YGaSc3N5 (Cm) by AM05 (remark: doubtful: it includes the strain energy of another functional's geometry) → mixing enthalpy with respect to C2/m Y₂Sc₃N₅ and C2/m Ga₂Sc₃N₅ 30.40 meV per atom